Calculations on Nd-doped m-ZrO$_2$ (P21/c), 18.8 cat% Nd, with 4.69% compensating O vacancies (stress-free, one quasi-random Zr26Nd6O61 cell) with r²SCAN+rVV10 yield an effective coordination number of Nd of 6.6, a mean bond length of Nd of 2.363 Å, an effective coordination number of Zr of 6.3, a mean bond length of Zr of 2.134 Å, an effective coordination number of O of 3.2 and a mean bond length of O of 2.156 Å.